Computed values

gas-phase dissociative electron attachment e⁻ + NtBu → (CH3)2CN⁻ + CH3, parent molecule: tert-butylnitrene by PBE0-D3(BJ)//ωB97X-D3(BJ) (remark: not checked against measurements) -> 0 K thermochemical limit for the reaction 0.44 eV
SbH + H⁻ channel of DEA to gaseous SbH₂ by CCSD(T)//ωB97X-D3(BJ) (remark: not checked against measurements) -> 0 K thermochemical limit for the reaction 1.85 eV
formation of the CCl₂I⁺/F⁻ ion pair in electron collisions with free CFCl₂I molecules by ωB97M-V//ωB97X-D3(BJ) (remark: not checked against measurements) -> 0 K thermochemical limit for the reaction 8.90 eV
MoI₄⁻ formation by electron attachment to gas-phase MoI₅ with loss of a neutral iodine atom by r2SCAN-D4//ωB97X-D3(BJ) (remark: not checked against measurements) -> 0 K thermochemical limit for the reaction -2.09 eV
gas-phase DI channel e⁻ + SnH₂(OH₂) → 2e⁻ + SnH(OH₂)⁺ + H by PBE0-D3(BJ)//ωB97X-D3(BJ) (remark: not checked against measurements) -> 0 K thermochemical limit for the reaction 8.91 eV
formation of the SnH₂I⁺/I⁻ ion pair in electron collisions with free SnH₂I₂ molecules by CCSD(T)//ωB97X-D3(BJ) (remark: not checked against measurements) -> 0 K thermochemical limit for the reaction 7.21 eV
gas-phase dissociative ionization e⁻ + AlH3(NMe3) → AlH3 + NMe3⁺ + 2 e⁻ by ωB97M-V//ωB97X-D3(BJ) (remark: not checked against measurements) -> 0 K thermochemical limit for the reaction 9.09 eV
gas-phase dissociative electron attachment e⁻ + Mo(PhEt)(CO) → Mo(PhEt)⁻ + CO, PhEt: ethylbenzene by B2GP-PLYP-D3(BJ)//ωB97X-D3(BJ) (remark: not checked against measurements) -> 0 K thermochemical limit for the reaction 1.60 eV
the gas-phase dissociative ionization e⁻ + GeMe(OH)2 → Ge(OH)2⁺ + CH3 + 2 e⁻ by B2GP-PLYP-D3(BJ)//ωB97X-D3(BJ) (remark: not checked against measurements) -> 0 K thermochemical limit for the reaction 10.64 eV
gas-phase ion-pair formation e⁻ + Si(OH)2(OEt)2 → Si(OH)(OEt)2⁺ + OH⁻ + e⁻ by PBE0-D3(BJ)//ωB97X-D3(BJ) (remark: not checked against measurements) -> 0 K thermochemical limit for the reaction 10.19 eV
the gas-phase dissociative ionization e⁻ + MoClBr4 → MoBr4 + Cl⁺ + 2 e⁻ by PBE0-D3(BJ)//ωB97X-D3(BJ) (remark: not checked against measurements) -> 0 K thermochemical limit for the reaction 14.81 eV
gas-phase dissociative ionization e⁻ + BCl(NMe3) → B(NMe3) + Cl⁺ + 2 e⁻ by r2SCAN-D4//ωB97X-D3(BJ) (remark: not checked against measurements) -> 0 K thermochemical limit for the reaction 17.80 eV